DFT results

crystal, space group, theory, perceptual lightness L*, CIELAB a*, CIELAB b*, chroma in the CIE L*a*b* colour space
YbBeH4, C2/c, r²SCAN, 49, -5, 8, 9
Sr3NiFe2O9, P-3m1, r2SCAN+U, 56, 3, -21, 21
Ni₃AuN, Pmmm, r²SCAN, 77, 2, 4, 5
Y4RhZn3, P4/mmm, r²SCAN, 73, 4, 2, 4